DFT results

compound & space group & theory & volume [Å³ per atom] \\
\hline
rhombohedral Ga2GeSe4 & R-3m & r2SCAN+D4 & 25 \\
rhombohedral Na3Cu3N2 & R32 & DFT (r2SCAN) & 17 \\